First-principles data

The (11-20) surface of Mn2FeCo in R3m (4.9 Å film) was studied in HSEsol, where its magnetic moment equals 3.2 μB per atom.
The (100) face of LaCoSb₂ in P4/nmm, no. 129 (6.5 Å thick film) was studied in WC, where its magnetic moment equals 0.3 μB per atom.
Fe₂Co₃Ga in C2/m, no. 12 was studied in DFT (r2SCAN), where its magnetic moment equals 1.8 μB per atom.
Within HSE06+D3(BJ), a 2D sheet of Hf₂VSnS₈ in P2/m, no. 10 (number of layers: 2) is found to have a magnetic moment of 0.1 μB per atom.
A sheet of FeGeOSe in Pca21 (2 layers) was studied in DFT (r2SCAN) (remark: not the ground state), where its magnetic moment equals 1.0 μB per atom.
The (101̄0) face of CoAg₂Cu₃ in P3̄m1, no. 164 (9.2 Å thick film) was studied in hybrid DFT (HSE06) (remark: doubtful: the cells may be in different spin or electronic states, so their differences needn't come from the stated change), where its magnetic moment equals 0.3 μB per atom.
The (101) surface of Pd4Ni in I4/mmm (8.1 Å film) was studied in vdW-DF-cx, where its magnetic moment equals 0.4 μB per atom.
Within LDA+U, the (001) face of Rb₂CuCl₂Br₂ in Cmce, no. 64 (10.7 Å thick film) (remark: doubtful) is found to have a magnetic moment of 0.1 μB per atom.
Mn₃Zn₂Ga₂ in C2/m, no. 12 was studied in hybrid DFT (HSE06), where its magnetic moment equals 1.5 μB per atom.
The (110) face of FeCo₂Pt₅Ni₂ in P4/mmm, no. 123 (7.6 Å thick film) was studied in DFT (r2SCAN), where its magnetic moment equals 1.1 μB per atom.
Within HSE06+D3(BJ), a 2D sheet of MnCoO₄ in C2/m, no. 12 (1-layer) is found to have a magnetic moment of 0.7 μB per atom.
The (100) face of NdNi₂Ge₂ in I4/mmm, no. 139 (4.1 Å thick film) was studied in DFT-PBEsol, where its magnetic moment equals 0.7 μB per atom.
Within r²SCAN+rVV10, the (100) surface of LaCo2P2 in P4/nmm (6.0 Å film) (remark: doubtful) is found to have a magnetic moment of 0.2 μB per atom.
Within hybrid DFT (HSE06), RuCo2Ni3Al6 in P2/m is found to have a magnetic moment of 0.2 μB per atom.
Within AM05, V₄Co₃Pd₃ in Pm, no. 6 is found to have a magnetic moment of 0.0 μB per atom.
The (100) face of BaVNiP₂ in I4̄m2, no. 119 (5.8 Å thick film) was studied in DFT-PBEsol, where its magnetic moment equals 0.3 μB per atom.
BaSrRu₂O₆ in Imm2, no. 44 was studied in DFT (LDA), where its magnetic moment equals 0.2 μB per atom.
VCr₃Al₅ in Imm2, no. 44 was studied in DFT-PBEsol, where its magnetic moment equals 0.2 μB per atom.
The (001) face of EuGa in C2/m, no. 12 (5.2 Å thick film) was studied in HISS, where its magnetic moment equals 3.7 μB per atom.
Cs₂TlRuF₆ in Fm3̄m, no. 225 was studied in DFT (r2SCAN), where its magnetic moment equals 0.1 μB per atom.
Eu₄NiPtCu₂Al₈ in Cm, no. 8 was studied in DFT-PBEsol, where its magnetic moment equals 1.8 μB per atom.
The (101̄0) face of Y₃MnAl₃Ge₂ in P6̄2m, no. 189 (6.0 Å thick film) was studied in optB88-vdW (remark: not the ground state), where its magnetic moment equals 0.3 μB per atom.
Within DFT (LDA), CrMnIrSi in F4̄3m, no. 216 (remark: doubtful) is found to have a magnetic moment of 0.5 μB per atom.
La₃MnFeSb₃O₁₄ in R3̄m, no. 166 was studied in DFT (r2SCAN), where its magnetic moment equals 0.4 μB per atom.
A (100) film of Co2Ge (about 7 Å thick) was studied in hybrid DFT (HSE06), where its magnetic moment equals 1.1 μB per atom.
K2RhF6 in P-3m1 was studied in OFR2, where its magnetic moment equals 0.1 μB per atom.
Nb₂RuCo₃ in P6₃/mmc, no. 194 was studied in r²SCAN+rVV10, where its magnetic moment equals 0.8 μB per atom.
A sheet of CuC4N2H4Cl2 in C2/m (3 layers) was studied in r²SCAN+D3(BJ)-ATM, where its magnetic moment equals 0.1 μB per atom.
The (100) face of K₂TiF₅ in Immm, no. 71 (9.9 Å thick film) was studied in hybrid DFT (HSE06), where its magnetic moment equals 0.1 μB per atom.
CrIr₂Rh in Ama2, no. 40 was studied in DFT (r2SCAN), where its magnetic moment equals 0.3 μB per atom.
Co₂Ni₂Cu₃ in R3̄m, no. 166 was studied in DFT-PBEsol, where its magnetic moment equals 0.6 μB per atom.
The (010) face of Fe₅Si in Cmmm, no. 65 (11.8 Å thick film) was studied in HSEsol, where its magnetic moment equals 2.2 μB per atom.